First-principles data

TlRbBi₂S₄ (C2), keeping the CsRbBi₂S₄ lattice by DFT-HSE06 => lowest optical phonon at the zone centre (negative if imaginary) -45.51 cm⁻¹
Mg4VPAs6 (Cm) by DFT-r2SCAN => volume 24.7 Å³/atom
Hf₂SnSe₄Te₂ (P3m1) by DFT-HSE06 => density of states within about 0.2 eV of the Fermi level 0.115 states/eV per atom
Mg₃Sc₂Ru (P4/mmm) by DFT-r2SCAN => resistivity times mean free path, ρλ (along c) 12.34 10⁻¹⁶ Ω m²
GdIr₂Ga₂ (I4/mmm), +2% uniaxial strain parallel to [001] by DFT-PBEsol => mean transverse strain -0.739 %
Ga₅N₃P₂ (R3m) by HISS => theoretical band gap 0.00 eV
Fe₂CoGe (P4/mmm), ε_biax = +0.5% in the (100) plane by HISS => volume 13.2 Å³/atom
Co2NiIn2 (R3m), on the lattice of Co2NiAl2 by r2SCAN+rVV10 => density of states within about 0.2 eV of the Fermi level 0.790 states/eV per atom, spin polarisation near the Fermi level -55.34 %, largest spin moment on one atom 1.454 μB
W3C2 (R-3c) by r2SCAN+SOC => density of states within about 0.2 eV of the Fermi level 0.558 states/eV per atom
Ti2Fe (Cmcm) by DFT-PBEsol (remark: without LO-TO splitting) => highest zone-center phonon 319 cm-1
HfNb₂Ru₃ (P4/mmm) by HSEsol => density of states within about 0.2 eV of the Fermi level 0.706 states/eV per atom
Mo₃Ag (Pm3̄n) by DFT-HSE06 => density of states within about 0.2 eV of the Fermi level 0.675 states/eV per atom